Calculated properties

Calculations on the solute Mn on the (0001) surface of Ru (P63/mmc) (unreconstructed, with the A step (close-packed, with a square microfacet), on the vicinal (01-19) surface with terraces 10.5 Å wide on average, between A and B steps in turn, one Mn per 8.1 Å of step, relative to Mn in place of a top-layer Ru atom in the terrace's middle) with r²SCAN+rVV10 on rescaled PBEsol geometries (remark: not checked against measurements; a single point with large forces left, so relaxing it would change the energy; the sites may be in unlike magnetic states; this functional magnetizes the slab) yield a site energy (in place of a step-edge Ru atom) of -0.31 eV, a site energy (in place of a top-layer Ru atom at the step's foot) of 0.20 eV, a site energy (attached to the step as an adatom, with the extra Ru atom at the bulk's energy) of -0.31 eV and a site energy (as an adatom on the terrace, with the extra Ru atom at the bulk's energy) of 0.66 eV.